Calculations on the F_O–F_O center in alpha-Al₂O₃ (charge +1, spin 1/2, about C2 symmetry, nucleus: Al with 4 O at 1.80 to 1.99 Å, with the most spin, mean of 2 alike) with r2SCAN on HSE06 geometries (remark: this charge is never the stable one; the isotropic part lacks core polarization) yield an isotropic component of the aluminum-27 hyperfine interaction of 608 MHz and a ²⁷Al anisotropic hyperfine constant b (A∥ = a + 2b) of 24.4 MHz. With PBEsol on HSE06 geometries, we obtain for Ti on Al's site next to Zn on Al's site in wurtzite AlN [P63mc] (charge -1, spin 1/2, about Cs symmetry, nucleus: Al with 4 N at 1.84 to 1.90 Å, 3.12 Å from the atom with the most spin, mean of 2 alike) (remark: the isotropic part lacks core polarization) an isotropic component of the aluminum-27 hyperfine interaction of 5.86 MHz and a ²⁷Al anisotropic hyperfine constant b (A∥ = a + 2b) of 0.88 MHz.